When a vacancy of O at the 180° domain wall on (010) in polar orthorhombic (Pca21) HfO2 (with the tetragonal pattern kept and the polar layers in register, charge +2, defect at (0.25, 0.25, 0.25) of the non-polar parent's cell, 4-fold O site, one defect per 53 Å² of wall) is calculated with r²SCAN on r²SCAN+rVV10 geometries (remark: not checked against measurements; uncorrected for its images' field, which can attract the wall), the size of its energy difference between the two domains is 0.001 eV.
We ran HSE06 on r²SCAN geometries on an O atom (neighbours Ga at 1.80 Å (which has 4 O), Ga at 1.94 Å (5 O), Zn at 1.99 Å (3 O); 3.05 Å from the defect) at interstitial H (charge -1; as H on metal; nearest metals Zn at 1.7 Å, Zn at 1.8 Å, Zn at 3.5 Å, Ga at 3.6 Å and In at 3.7 Å) in amorphous InGaZnO4 of low density (5.24 g/cm³) (remark: such values missed their lab check; a learned potential made the glass; usually not the lowest form at this charge; includes a lasting rearrangement of the glass; the sign means little, as η is near 1) and found that its quadrupole coupling C_Q of ¹⁷O is 4.92 MHz and its field-gradient asymmetry η is 0.91.